Relaxed structures from a DFT study of the reaction Y-O-H* + SiMe3(NMe2) → Y-O-SiMe3* + HNMe2 (next cycle's ligand exchange; following O-H* + YCp3 → O-Y(C5H5)2* + CpH and then O-Y(C5H5)2* + H2O → O-Y(C5H5)(OH)* + CpH and then O-Y(C5H5)(OH)* + H2O → O-Y(OH)2* + CpH; the grafted Y is bonded to three O and one OH of the surface) on α-cristobalite SiO2(101) with 4.9 single silanols per nm²

They can include metastable forms, forms that only their symmetry keeps from distorting, and reference structures, such as a clean host or a free molecule. Many lattices were held, and may come from another functional. Learned potentials proposed many of the starting structures, and made any amorphous part.

A slab (5 C, 32 H, 1 N, 66 O, 33 Si and 1 Y atoms), relaxed in r2SCAN+rVV10 with the first 40 atoms held:
138
Lattice="12.8567 0 0 -2.0524 12.6918 0 0 0 27.5" pbc="T T F"
H 7.08 2.814 6
H 3.353 5.987 6
H -0.375 9.16 6
H 8.755 12.333 6
H 1.73 0.184 6.474
H 10.859 3.357 6.474
H 7.132 6.53 6.474
H 3.405 9.703 6.474
O 5.86 1.102 7.332
O 2.133 4.275 7.332
O 11.262 7.448 7.332
O 7.535 10.621 7.332
Si 6.589 2.542 7.355
Si 2.862 5.715 7.355
Si -0.866 8.888 7.355
Si 8.264 12.061 7.355
Si 2.254 0.294 7.843
O 9.266 0.518 7.774
Si 11.383 3.467 7.843
O 5.539 3.691 7.774
Si 7.656 6.64 7.843
O 1.812 6.864 7.774
Si 3.929 9.813 7.843
O 10.942 10.037 7.774
O 0 2.816 7.898
O 9.129 5.989 7.898
O 5.402 9.162 7.898
O 1.675 12.335 7.898
Si 5.232 0.017 8.345
O 2.383 1.84 8.29
Si 1.505 3.19 8.345
O 11.512 5.013 8.29
Si 10.634 6.363 8.345
O 7.785 8.186 8.29
Si 6.907 9.536 8.345
O 4.058 11.358 8.29
O 7.806 2.577 8.414
O 4.078 5.75 8.414
O 0.351 8.923 8.414
O 9.48 12.096 8.414
Si 9.107 1.721 8.851
O 10.408 2.676 8.866
Si 5.38 4.897 8.853
O 6.681 5.852 8.862
Si 1.649 8.065 8.855
O 2.954 9.019 8.864
Si 10.778 11.235 8.855
O -0.776 12.193 8.865
O 5.279 0.617 9.846
O 1.513 3.794 9.845
O 10.643 7.011 9.82
O 6.919 10.196 9.816
O 1.443 7.478 10.344
O 10.561 10.65 10.344
O 8.918 1.153 10.355
O 5.202 4.347 10.357
Si 4.489 0.445 11.237
O 9.144 5.365 11.22
Si 9.944 6.777 11.249
O 5.394 8.56 11.197
Si 6.211 9.955 11.236
O -0.023 2.183 11.267
Si 0.824 3.57 11.287
O 1.624 11.748 11.261
O 3.581 1.744 11.492
O 5.189 11.18 11.547
O -0.164 4.816 11.592
O 8.923 7.988 11.567
Si 9.342 1.393 11.899
Si 5.617 4.598 11.904
Si 1.884 7.743 11.882
Si 11.024 10.858 11.886
O -0.375 10.239 12.138
O 10.79 0.77 12.23
O 7.082 3.984 12.206
O 3.354 7.125 12.153
O 2.008 9.311 12.209
O -1.74 12.432 12.24
O 9.446 2.958 12.27
O 5.75 6.173 12.261
Si 12.357 1.121 12.403
Si 8.636 4.351 12.386
O 11.095 6.782 12.385
Si 4.892 7.535 12.36
O 7.35 9.963 12.383
Si 1.162 10.683 12.441
O 5.615 0.422 12.464
O 1.938 3.534 12.459
Si -0.423 5.94 12.731
Si 8.679 9.096 12.728
Si 4.96 12.276 12.701
O 8.234 0.624 12.809
Si 3.333 2.747 12.773
O 4.526 3.855 12.819
O 0.827 6.959 12.83
O 9.943 10.095 12.827
O 8.915 5.063 13.831
O 5.115 8.285 13.799
O -0.228 1.758 13.883
O 1.448 11.314 13.862
O 3.265 1.889 14.108
H 9.838 5.041 14.131
O -0.782 5.214 14.15
H 6.022 8.263 14.138
O 8.325 8.344 14.132
H 4.666 10.571 14.139
O 4.642 11.541 14.132
H 0.701 1.743 14.157
H 8.637 7.435 14.233
H -0.362 4.365 14.329
H 7.465 11.765 14.636
Y 4.51 0.278 14.778
H 9.785 1.601 14.931
H 9.066 12.288 15.17
H 8.698 2.902 15.449
C 8.175 11.727 15.467
H 8.475 10.682 15.602
C 9.429 2.162 15.796
O 6.074 1.087 15.935
H 7.03 1.055 16.14
H 10.288 2.713 16.218
N 8.81 1.269 16.767
H 5.26 11.208 16.852
Si 7.432 12.367 17.05
O 4.029 0.287 17.104
H 4.937 0.745 17.067
H 3.415 0.839 17.597
C 6.042 11.255 17.615
H 7.633 2.771 17.653
H 6.411 10.239 17.79
C 8.365 2.007 17.944
H 11.601 0.445 18.092
C 8.754 12.438 18.375
H 9.197 2.51 18.462
H 9.215 11.458 18.531
H 5.579 11.597 18.544
H 7.876 1.335 18.655
H 10.402 0.077 19.337

A slab (5 C, 32 H, 1 N, 66 O, 33 Si and 1 Y atoms), relaxed in r2SCAN+rVV10 with the first 40 atoms held:
138
Lattice="12.8567 0 0 -2.0524 12.6918 0 0 0 27.5" pbc="T T F"
H 7.08 2.814 6
H 3.353 5.987 6
H -0.375 9.16 6
H 8.755 12.333 6
H 1.73 0.184 6.474
H 10.859 3.357 6.474
H 7.132 6.53 6.474
H 3.405 9.703 6.474
O 5.86 1.102 7.332
O 2.133 4.275 7.332
O 11.262 7.448 7.332
O 7.535 10.621 7.332
Si 6.589 2.542 7.355
Si 2.862 5.715 7.355
Si -0.866 8.888 7.355
Si 8.264 12.061 7.355
Si 2.254 0.294 7.843
O 9.266 0.518 7.774
Si 11.383 3.467 7.843
O 5.539 3.691 7.774
Si 7.656 6.64 7.843
O 1.812 6.864 7.774
Si 3.929 9.813 7.843
O 10.942 10.037 7.774
O 0 2.816 7.898
O 9.129 5.989 7.898
O 5.402 9.162 7.898
O 1.675 12.335 7.898
Si 5.232 0.017 8.345
O 2.383 1.84 8.29
Si 1.505 3.19 8.345
O 11.512 5.013 8.29
Si 10.634 6.363 8.345
O 7.785 8.186 8.29
Si 6.907 9.536 8.345
O 4.058 11.358 8.29
O 7.806 2.577 8.414
O 4.078 5.75 8.414
O 0.351 8.923 8.414
O 9.48 12.096 8.414
Si 9.104 1.724 8.835
Si 5.381 4.893 8.845
O 10.41 2.672 8.868
O 6.679 5.855 8.863
Si 1.649 8.062 8.86
O 2.953 9.017 8.865
Si 10.778 11.239 8.861
O -0.772 12.189 8.866
O 5.289 0.63 9.831
O 10.691 7.016 9.816
O 6.856 10.186 9.836
O 1.564 3.762 9.861
O 8.859 1.152 10.32
O 5.223 4.281 10.325
O 1.456 7.462 10.348
O 10.544 10.711 10.372
Si 4.542 0.396 11.234
O 9.211 5.322 11.16
Si 10.015 6.725 11.241
O 1.717 11.673 11.236
O 0.105 2.09 11.282
Si 0.927 3.488 11.319
O 5.405 8.561 11.29
Si 6.225 9.954 11.307
O 3.579 1.653 11.522
O -0.093 4.71 11.626
O 8.987 7.917 11.588
Si 9.393 1.379 11.821
O 5.265 11.167 11.785
Si 5.688 4.533 11.852
Si 1.919 7.682 11.891
Si 11.051 10.857 11.909
O 10.829 0.677 12.001
O 7.163 3.92 12.139
O 3.388 7.055 12.144
O -0.343 10.221 12.058
O 9.574 2.939 12.207
O 5.811 6.111 12.163
O 2.021 9.243 12.246
Si 8.714 4.303 12.322
O 5.667 0.429 12.427
Si 12.343 1.09 12.403
O 11.159 6.69 12.38
Si 4.93 7.45 12.381
O 7.44 9.907 12.381
Si 1.193 10.633 12.405
O -1.729 12.398 12.406
O 2.031 3.456 12.511
Si -0.361 5.844 12.745
Si 8.752 9.031 12.731
O 8.323 0.696 12.817
Si 3.44 2.672 12.797
O 4.632 3.781 12.798
O 0.874 6.878 12.843
O 10.011 10.033 12.853
Si 5.016 12.361 12.856
O 12.296 1.827 13.846
O 8.972 5.014 13.776
O 1.406 11.279 13.836
O 5.17 8.015 13.887
H 9.901 5.019 14.059
H 6.098 8.085 14.147
O 3.502 1.85 14.166
H -0.517 4.147 14.165
O -0.714 5.096 14.16
H 8.682 7.377 14.231
O 8.404 8.299 14.153
H 7.764 11.203 14.23
O 4.713 12.018 14.388
H 0.184 1.763 14.512
H 10.422 0.118 14.666
Y 4.636 0.039 14.792
H 2.179 1.856 15.107
H 9.723 2.318 15.07
C 8.044 11.848 15.061
H 7.965 2.212 15.194
H 5.999 12.135 15.308
O 1.333 1.786 15.637
H 8.858 11.393 15.627
C 8.889 2.27 15.776
N 6.858 12.029 15.948
H 6.516 9.953 15.989
H 1.333 2.559 16.209
H 8.87 3.219 16.321
C 6.576 10.779 16.7
O 4.677 0.04 16.851
Si 9.059 0.868 16.972
H 11.546 0.868 17.001
H 5.621 10.878 17.215
H 7.377 10.585 17.415
H 6.716 0.599 17.737
C 10.747 0.808 17.746
H 2.192 12.646 17.699
C 7.687 0.793 18.211
H 8.852 12.6 18.347
H 10.86 1.666 18.417
H 7.618 1.755 18.728
H 7.858 0.025 18.971

A slab (17 H, 66 O, 32 Si and 1 Y atoms), relaxed in r2SCAN+rVV10 with the first 40 atoms held:
116
Lattice="12.8567 0 0 -2.0524 12.6918 0 0 0 27.5" pbc="T T F"
H 7.08 2.814 6
H 3.353 5.987 6
H -0.375 9.16 6
H 8.755 12.333 6
H 1.73 0.184 6.474
H 10.859 3.357 6.474
H 7.132 6.53 6.474
H 3.405 9.703 6.474
O 5.86 1.102 7.332
O 2.133 4.275 7.332
O 11.262 7.448 7.332
O 7.535 10.621 7.332
Si 6.589 2.542 7.355
Si 2.862 5.715 7.355
Si -0.866 8.888 7.355
Si 8.264 12.061 7.355
Si 2.254 0.294 7.843
O 9.266 0.518 7.774
Si 11.383 3.467 7.843
O 5.539 3.691 7.774
Si 7.656 6.64 7.843
O 1.812 6.864 7.774
Si 3.929 9.813 7.843
O 10.942 10.037 7.774
O 0 2.816 7.898
O 9.129 5.989 7.898
O 5.402 9.162 7.898
O 1.675 12.335 7.898
Si 5.232 0.017 8.345
O 2.383 1.84 8.29
Si 1.505 3.19 8.345
O 11.512 5.013 8.29
Si 10.634 6.363 8.345
O 7.785 8.186 8.29
Si 6.907 9.536 8.345
O 4.058 11.358 8.29
O 7.806 2.577 8.414
O 4.078 5.75 8.414
O 0.351 8.923 8.414
O 9.48 12.096 8.414
Si 9.106 1.722 8.848
Si 5.381 4.895 8.842
O 10.41 2.673 8.867
O 6.68 5.854 8.862
Si 1.651 8.063 8.85
O 2.952 9.021 8.864
Si 10.776 11.237 8.854
O -0.775 12.191 8.868
O 5.279 0.644 9.83
O 10.687 7.001 9.826
O 6.876 10.204 9.826
O 1.533 3.769 9.857
O 5.208 4.294 10.321
O 1.471 7.435 10.326
O 10.531 10.669 10.346
O 8.909 1.158 10.353
Si 4.522 0.44 11.236
O 9.233 5.298 11.191
O 1.678 11.727 11.225
O 0.084 2.135 11.347
Si 0.915 3.534 11.329
Si 10.019 6.713 11.259
O 5.455 8.556 11.266
Si 6.26 9.952 11.298
O 3.588 1.711 11.541
O -0.108 4.757 11.636
O 8.985 7.903 11.603
Si 5.697 4.55 11.839
Si 1.978 7.704 11.843
O 5.257 11.147 11.755
Si 9.414 1.362 11.876
Si 11.071 10.798 11.867
O -0.318 10.162 11.988
O 10.858 0.686 12.107
O 7.16 3.893 12.083
O 3.434 7.059 12.104
O 2.099 9.277 12.127
O 5.868 6.124 12.152
O 9.564 2.92 12.283
Si 8.696 4.285 12.34
Si 1.208 10.618 12.347
O -1.684 12.349 12.332
O 5.655 0.427 12.425
Si 12.408 1.044 12.42
O 11.163 6.685 12.404
Si 4.975 7.455 12.364
O 7.469 9.939 12.374
O 2.038 3.542 12.488
Si -0.311 5.913 12.747
Si 8.756 9.031 12.743
O 8.318 0.645 12.837
Si 3.432 2.746 12.815
O 4.627 3.852 12.8
O 0.918 6.953 12.822
O 10.05 9.996 12.843
Si 4.99 12.355 12.784
O 8.879 5.01 13.796
O 1.384 11.193 13.806
O -0.209 1.584 13.944
O 5.175 8.045 13.862
H -0.304 2.53 14.107
O 3.463 1.966 14.186
H 9.75 4.923 14.201
O -0.526 5.181 14.198
H 8.653 7.38 14.243
H 6.085 8.097 14.184
O 8.387 8.305 14.155
O 4.552 11.922 14.309
Y 4.256 0.126 14.938
H 0.069 5.442 14.906
H 5.159 11.578 14.97
H -0.356 11.872 15.007
H 1.383 0.677 15.115
O -0.153 12.659 15.533
O 5.008 -0.001 16.825
H 3.072 12.673 17.771

A slab (3 C, 25 H, 66 O, 33 Si and 1 Y atoms), relaxed in r2SCAN+rVV10 with the first 40 atoms held:
128
Lattice="12.8567 0 0 -2.0524 12.6918 0 0 0 27.5" pbc="T T F"
H 7.08 2.814 6
H 3.353 5.987 6
H -0.375 9.16 6
H 8.755 12.333 6
H 1.73 0.184 6.474
H 10.859 3.357 6.474
H 7.132 6.53 6.474
H 3.405 9.703 6.474
O 5.86 1.102 7.332
O 2.133 4.275 7.332
O 11.262 7.448 7.332
O 7.535 10.621 7.332
Si 6.589 2.542 7.355
Si 2.862 5.715 7.355
Si -0.866 8.888 7.355
Si 8.264 12.061 7.355
Si 2.254 0.294 7.843
O 9.266 0.518 7.774
Si 11.383 3.467 7.843
O 5.539 3.691 7.774
Si 7.656 6.64 7.843
O 1.812 6.864 7.774
Si 3.929 9.813 7.843
O 10.942 10.037 7.774
O 0 2.816 7.898
O 9.129 5.989 7.898
O 5.402 9.162 7.898
O 1.675 12.335 7.898
Si 5.232 0.017 8.345
O 2.383 1.84 8.29
Si 1.505 3.19 8.345
O 11.512 5.013 8.29
Si 10.634 6.363 8.345
O 7.785 8.186 8.29
Si 6.907 9.536 8.345
O 4.058 11.358 8.29
O 7.806 2.577 8.414
O 4.078 5.75 8.414
O 0.351 8.923 8.414
O 9.48 12.096 8.414
Si 9.105 1.721 8.844
Si 5.382 4.895 8.846
O 10.411 2.671 8.868
O 6.68 5.856 8.861
Si 1.65 8.062 8.853
O 2.952 9.021 8.864
Si 10.776 11.237 8.851
O -0.775 12.19 8.868
O 5.283 0.646 9.831
O 10.678 7.018 9.816
O 6.884 10.199 9.827
O 1.527 3.759 9.863
O 8.895 1.138 10.338
O 5.228 4.3 10.331
O 1.466 7.44 10.329
O 10.522 10.668 10.341
Si 4.525 0.434 11.234
O 9.259 5.306 11.197
O 1.688 11.717 11.207
Si 0.925 3.542 11.348
Si 10.018 6.736 11.254
O 5.457 8.546 11.26
Si 6.261 9.942 11.292
O 0.106 2.135 11.382
O 3.589 1.698 11.553
O 8.968 7.913 11.598
O -0.085 4.769 11.658
O 5.251 11.139 11.729
Si 9.406 1.35 11.853
Si 5.718 4.552 11.853
Si 1.966 7.696 11.852
Si 11.065 10.798 11.859
O -0.323 10.163 11.968
O 10.845 0.654 12.078
O 7.188 3.918 12.109
O 3.429 7.06 12.099
O 2.091 9.272 12.139
O 9.574 2.905 12.243
O 5.861 6.127 12.18
Si 8.735 4.286 12.348
Si 1.201 10.615 12.329
O -1.687 12.351 12.324
O 5.655 0.416 12.434
Si 12.384 1.038 12.41
O 11.175 6.751 12.382
Si 4.966 7.458 12.368
O 7.457 9.942 12.382
O 2.063 3.55 12.495
Si 8.749 9.036 12.745
O 8.315 0.637 12.824
Si 3.447 2.74 12.826
O 4.658 3.826 12.806
Si -0.339 5.93 12.76
O 0.915 6.945 12.831
O 10.043 10.004 12.839
Si 4.997 12.336 12.769
O 8.972 4.977 13.807
O 1.364 11.218 13.782
O 12.55 1.681 13.907
O 5.155 8.075 13.858
H 9.884 4.958 14.134
O 3.472 1.954 14.198
O -0.702 5.27 14.207
H 6.059 8.103 14.201
O 8.383 8.322 14.162
H 8.719 7.429 14.305
O 4.57 11.889 14.29
H -0.117 4.58 14.535
H 12.081 1.245 14.624
Y 4.333 0.085 14.885
H 5.086 11.346 14.899
H 1.723 0.887 15.049
H -0.342 12.042 14.968
O 1.969 0.087 15.543
H 4.668 9.729 16.061
H 5.752 10.946 16.818
O 2.959 12.308 16.779
H 1.816 9.411 16.935
C 4.93 10.24 16.997
H 5.333 9.467 17.66
Si 3.432 11.101 17.758
C 2.066 9.835 17.915
H 1.158 10.292 18.32
H 2.343 9.004 18.572
C 3.903 11.756 19.44
H 4.736 12.463 19.374
H 3.061 12.284 19.897
H 4.2 10.951 20.12

A slab (3 C, 25 H, 66 O, 33 Si and 1 Y atoms), relaxed in r2SCAN+rVV10 with the first 40 atoms held:
128
Lattice="12.8567 0 0 -2.0524 12.6918 0 0 0 27.5" pbc="T T F"
H 7.08 2.814 6
H 3.353 5.987 6
H -0.375 9.16 6
H 8.755 12.333 6
H 1.73 0.184 6.474
H 10.859 3.357 6.474
H 7.132 6.53 6.474
H 3.405 9.703 6.474
O 5.86 1.102 7.332
O 2.133 4.275 7.332
O 11.262 7.448 7.332
O 7.535 10.621 7.332
Si 6.589 2.542 7.355
Si 2.862 5.715 7.355
Si -0.866 8.888 7.355
Si 8.264 12.061 7.355
Si 2.254 0.294 7.843
O 9.266 0.518 7.774
Si 11.383 3.467 7.843
O 5.539 3.691 7.774
Si 7.656 6.64 7.843
O 1.812 6.864 7.774
Si 3.929 9.813 7.843
O 10.942 10.037 7.774
O 0 2.816 7.898
O 9.129 5.989 7.898
O 5.402 9.162 7.898
O 1.675 12.335 7.898
Si 5.232 0.017 8.345
O 2.383 1.84 8.29
Si 1.505 3.19 8.345
O 11.512 5.013 8.29
Si 10.634 6.363 8.345
O 7.785 8.186 8.29
Si 6.907 9.536 8.345
O 4.058 11.358 8.29
O 7.806 2.577 8.414
O 4.078 5.75 8.414
O 0.351 8.923 8.414
O 9.48 12.096 8.414
Si 9.109 1.723 8.845
Si 5.38 4.894 8.847
O 10.408 2.678 8.866
O 6.679 5.854 8.862
Si 1.649 8.063 8.855
O 2.952 9.021 8.864
Si 10.778 11.236 8.854
O -0.775 12.192 8.865
O 5.279 0.625 9.841
O 1.527 3.8 9.843
O 10.657 7.02 9.816
O 6.874 10.19 9.83
O 8.933 1.15 10.348
O 5.215 4.293 10.331
O 1.455 7.461 10.34
O 10.549 10.655 10.343
Si 4.485 0.439 11.226
O 9.146 5.391 11.21
Si 9.963 6.79 11.247
O 1.641 11.731 11.248
O 0.024 2.177 11.266
Si 0.856 3.572 11.293
O 5.397 8.585 11.29
Si 6.22 9.971 11.287
O 3.56 1.723 11.495
O -0.144 4.807 11.604
O 8.954 8.009 11.569
O 5.226 11.205 11.668
Si 9.402 1.421 11.873
Si 5.655 4.561 11.866
Si 1.916 7.718 11.875
Si 11.047 10.852 11.874
O 3.376 7.084 12.145
O -0.357 10.206 12.084
O 10.833 0.764 12.199
O 9.527 2.988 12.22
O 7.123 3.943 12.167
O 5.791 6.139 12.167
O 2.038 9.289 12.185
O -1.693 12.424 12.236
O 5.607 0.431 12.45
Si 12.4 1.113 12.397
Si 8.668 4.351 12.363
O 11.114 6.778 12.382
Si 4.917 7.481 12.389
O 7.397 9.987 12.397
Si 1.176 10.648 12.408
O 1.975 3.546 12.463
Si -0.403 5.939 12.735
Si 8.714 9.107 12.738
Si 4.986 12.381 12.733
O 8.274 0.712 12.81
Si 3.361 2.742 12.774
O 4.575 3.827 12.801
O 0.849 6.954 12.831
O 9.981 10.104 12.842
O 8.935 5.034 13.821
O 1.416 11.264 13.846
O -0.206 1.75 13.877
O 5.137 8.062 13.886
O 3.318 1.903 14.121
H 9.857 5.01 14.123
O 8.364 8.356 14.14
H 0.704 1.698 14.201
O -0.77 5.228 14.159
H 6.054 8.146 14.183
H 8.7 7.459 14.259
O 4.614 11.876 14.254
H -0.318 4.404 14.37
H 6.716 2.457 14.591
Y 4.44 0.207 14.795
H 5.28 11.772 14.942
C 6.601 2.868 15.605
H 5.65 3.411 15.625
H 7.402 3.607 15.712
H 8.662 0.519 15.759
O 5.502 0.459 16.64
O 1.014 12.248 16.633
H 0.705 11.337 16.675
C 8.371 0.71 16.799
Si 6.688 1.538 16.927
H 9.16 1.346 17.214
H 1.76 12.361 17.255
H 6.346 12.455 17.349
C 6.498 2.303 18.618
H 5.52 2.783 18.72
H 7.262 3.064 18.805
H 6.582 1.547 19.404

A slab (3 C, 25 H, 66 O, 33 Si and 1 Y atoms), relaxed in r2SCAN+rVV10 with the first 40 atoms held:
128
Lattice="12.8567 0 0 -2.0524 12.6918 0 0 0 27.5" pbc="T T F"
H 7.08 2.814 6
H 3.353 5.987 6
H -0.375 9.16 6
H 8.755 12.333 6
H 1.73 0.184 6.474
H 10.859 3.357 6.474
H 7.132 6.53 6.474
H 3.405 9.703 6.474
O 5.86 1.102 7.332
O 2.133 4.275 7.332
O 11.262 7.448 7.332
O 7.535 10.621 7.332
Si 6.589 2.542 7.355
Si 2.862 5.715 7.355
Si -0.866 8.888 7.355
Si 8.264 12.061 7.355
Si 2.254 0.294 7.843
O 9.266 0.518 7.774
Si 11.383 3.467 7.843
O 5.539 3.691 7.774
Si 7.656 6.64 7.843
O 1.812 6.864 7.774
Si 3.929 9.813 7.843
O 10.942 10.037 7.774
O 0 2.816 7.898
O 9.129 5.989 7.898
O 5.402 9.162 7.898
O 1.675 12.335 7.898
Si 5.232 0.017 8.345
O 2.383 1.84 8.29
Si 1.505 3.19 8.345
O 11.512 5.013 8.29
Si 10.634 6.363 8.345
O 7.785 8.186 8.29
Si 6.907 9.536 8.345
O 4.058 11.358 8.29
O 7.806 2.577 8.414
O 4.078 5.75 8.414
O 0.351 8.923 8.414
O 9.48 12.096 8.414
Si 9.108 1.722 8.846
Si 5.381 4.895 8.847
O 10.409 2.676 8.866
O 6.679 5.854 8.862
Si 1.65 8.062 8.853
O 2.952 9.021 8.865
Si 10.776 11.237 8.852
O -0.774 12.189 8.867
O 5.281 0.633 9.838
O 10.665 7.018 9.816
O 6.88 10.192 9.829
O 1.534 3.784 9.851
O 8.923 1.147 10.346
O 5.216 4.301 10.333
O 1.46 7.448 10.333
O 10.528 10.66 10.339
Si 4.504 0.434 11.232
O 9.186 5.354 11.199
Si 9.985 6.763 11.249
O 1.669 11.717 11.226
O 0.058 2.145 11.288
Si 0.883 3.545 11.31
O 5.421 8.564 11.276
Si 6.239 9.954 11.29
O 3.569 1.703 11.527
O -0.124 4.775 11.621
O 8.961 7.967 11.583
O 5.237 11.172 11.696
Si 9.408 1.393 11.87
Si 5.674 4.557 11.864
Si 1.931 7.698 11.865
Si 11.05 10.828 11.863
O -0.347 10.177 12.017
O 7.142 3.931 12.145
O 3.395 7.07 12.132
O 10.845 0.73 12.158
O 9.541 2.957 12.233
O 5.815 6.132 12.186
O 2.054 9.271 12.169
O -1.681 12.39 12.269
O 5.627 0.425 12.446
Si 12.406 1.081 12.404
Si 8.688 4.326 12.355
O 11.138 6.756 12.381
Si 4.934 7.472 12.383
O 7.421 9.962 12.394
Si 1.18 10.624 12.357
O 2.002 3.53 12.479
Si -0.381 5.916 12.742
Si 8.731 9.074 12.743
Si 4.991 12.36 12.747
O 8.291 0.678 12.813
Si 3.392 2.733 12.804
O 4.601 3.824 12.805
O 0.871 6.934 12.826
O 10.009 10.06 12.843
O 8.936 5.021 13.811
O 1.368 11.235 13.808
O -0.247 1.712 13.892
O 5.142 8.083 13.874
H 9.85 4.988 14.132
O 3.385 1.921 14.165
O -0.744 5.221 14.173
H 6.055 8.125 14.193
O 8.378 8.335 14.152
H 0.624 1.591 14.291
H 8.693 7.429 14.263
O 4.581 11.885 14.266
H -0.29 4.4 14.392
Y 4.384 0.141 14.841
H 5.145 11.398 14.877
H 0.091 11.499 15.443
O 0.276 12.271 16.004
H 4.63 9.863 16.227
H 5.858 11.039 16.796
O 3.084 12.556 16.766
H 0.501 11.931 16.879
C 4.993 10.43 17.094
H 1.826 9.822 17.5
H 5.376 9.693 17.807
Si 3.638 11.493 17.856
C 2.236 10.352 18.367
H 1.423 10.91 18.848
H 7.187 0.342 19.095
H 2.559 9.59 19.083
C 4.322 12.353 19.364
H 5.6 0.255 19.861
H 4.712 11.638 20.095

A slab (3 C, 25 H, 66 O, 33 Si and 1 Y atoms), relaxed in r2SCAN+rVV10 with the first 40 atoms held:
128
Lattice="12.8567 0 0 -2.0524 12.6918 0 0 0 27.5" pbc="T T F"
H 7.08 2.814 6
H 3.353 5.987 6
H -0.375 9.16 6
H 8.755 12.333 6
H 1.73 0.184 6.474
H 10.859 3.357 6.474
H 7.132 6.53 6.474
H 3.405 9.703 6.474
O 5.86 1.102 7.332
O 2.133 4.275 7.332
O 11.262 7.448 7.332
O 7.535 10.621 7.332
Si 6.589 2.542 7.355
Si 2.862 5.715 7.355
Si -0.866 8.888 7.355
Si 8.264 12.061 7.355
Si 2.254 0.294 7.843
O 9.266 0.518 7.774
Si 11.383 3.467 7.843
O 5.539 3.691 7.774
Si 7.656 6.64 7.843
O 1.812 6.864 7.774
Si 3.929 9.813 7.843
O 10.942 10.037 7.774
O 0 2.816 7.898
O 9.129 5.989 7.898
O 5.402 9.162 7.898
O 1.675 12.335 7.898
Si 5.232 0.017 8.345
O 2.383 1.84 8.29
Si 1.505 3.19 8.345
O 11.512 5.013 8.29
Si 10.634 6.363 8.345
O 7.785 8.186 8.29
Si 6.907 9.536 8.345
O 4.058 11.358 8.29
O 7.806 2.577 8.414
O 4.078 5.75 8.414
O 0.351 8.923 8.414
O 9.48 12.096 8.414
Si 9.103 1.719 8.849
Si 1.651 8.066 8.849
Si 10.775 11.24 8.848
O 10.41 2.671 8.868
Si 5.378 4.894 8.852
O 6.683 5.848 8.865
O 2.955 9.019 8.867
O -0.775 12.191 8.869
O 5.292 0.638 9.836
O 1.537 3.794 9.84
O 10.666 6.98 9.841
O 6.939 10.183 9.822
O 8.893 1.138 10.34
O 5.179 4.331 10.348
O 1.452 7.476 10.34
O 10.523 10.682 10.342
O 5.533 8.491 11.245
O 1.786 11.661 11.231
Si 4.63 0.38 11.285
O 0.117 2.128 11.322
Si 0.926 3.538 11.304
O 9.273 5.278 11.275
Si 10.035 6.705 11.3
Si 6.318 9.909 11.281
O 3.635 1.607 11.621
O -0.113 4.733 11.637
O 9.019 7.898 11.679
O 5.288 11.089 11.663
Si 11.105 10.804 11.845
Si 9.404 1.306 11.864
Si 5.703 4.513 11.871
Si 1.995 7.686 11.851
O -0.284 10.156 11.903
O 10.88 0.653 12.024
O 7.166 3.846 12.036
O 3.461 7.041 12.03
O 2.11 9.241 12.249
O 9.558 2.861 12.283
O 5.847 6.071 12.284
Si 1.221 10.598 12.333
O -1.637 12.358 12.323
Si 12.408 1.026 12.357
O 2.083 3.556 12.42
Si 8.693 4.23 12.373
O 11.207 6.684 12.425
Si 4.995 7.438 12.358
O 7.505 9.91 12.376
O 5.762 0.351 12.453
O 8.374 0.537 12.834
Si 3.425 2.714 12.807
O 4.67 3.753 12.841
Si -0.286 5.884 12.755
O 0.964 6.9 12.833
Si 8.814 9.057 12.8
Si 5.06 12.204 12.817
O 10.112 10.023 12.853
O 5.228 8.055 13.847
O 1.266 11.235 13.789
O 12.587 1.589 13.902
O 8.765 4.87 13.862
H 4.973 8.973 14.017
H 12.427 2.529 14.059
O 3.254 1.994 14.214
O -0.465 5.12 14.195
H 9.592 5.269 14.151
O 4.891 11.437 14.226
O 8.632 8.445 14.287
H 7.774 8.043 14.467
H 6.597 2.601 14.854
H 0.024 5.483 14.937
H 4.353 11.865 14.94
Y 3.453 0.132 15.096
H 0.637 0.75 15.063
H 7.977 1.581 15.272
O 1.152 0.164 15.683
C 7.18 2.204 15.693
H -1.449 12.071 15.789
O 5.348 0.019 16.022
H 7.655 3.057 16.187
H 4.166 2.805 16.705
Si 6.094 1.231 16.851
C 4.739 2.347 17.521
H 5.823 12.553 17.878
H 5.149 3.172 18.112
H 4.043 1.807 18.175
C 7.09 0.521 18.259
H 7.574 1.309 18.845
H 4.412 12.627 18.939
